Computed values

Zn and Zr co-doped wurtzite AlN (8.33% and 8.33% of cation sites, respectively), (0001) layer biaxially strained by 0%, one quasi-random Al40Zn4Zr4N48 structure, one polar domain by LDA (remark: not checked against measurements) -> elastic modulus C11 351 GPa, elastic modulus C12 148 GPa, elastic modulus C13 122 GPa, elastic modulus C33 310 GPa, elastic modulus C44 99 GPa
gas-phase reaction AlMe2(OiPr) + HF → AlMe2F + iPrOH by r2SCAN-D4//PBE0-D3(BJ) (remark: not checked against measurements; the reactants first form a complex; the barrier from the reactants' complex may be much higher) -> enthalpy of activation at 298 K (one step, relative to separated reactants) -45.5 kJ mol⁻¹
intermediate in the aqueous cleavage of the Si-O bond of SiH2(OH)-OSiH3 (a cluster model of hydrogen silsesquioxane) by acid hydrolysis with H3O⁺, 3 further explicit waters, etchant at 1 mol/L, associative path; at this point: adduct by B3LYP-D4/C-PCM -> Si–O(leaving group) distance 1.936 angstrom
(111) surface of silicon with one H atop every top-layer Si atom, etch step Cl2(g) → Cl (on a further Si) + Cl (on a further Si), with the surface's Si-Si and Si-Si parted (the first reaction of Cl2 near the Si-Si back bond of (*Si)SiCl3; once the site has reacted with 2 HCl), cell area 1.15 nm² by rev-vdW-DF2//r2SCAN+rVV10 (remark: r2SCAN+rVV10 missed its lab check on barriers; another bond may react more easily) -> activation energy from the adsorbed state 0.60 eV, ETS relative to the separated reactants 0.35 eV, transition-state energy relative to the final state, ETS − EFS 1.16 eV, overall energy barrier (largest energy rise from any state to any later state) 0.60 eV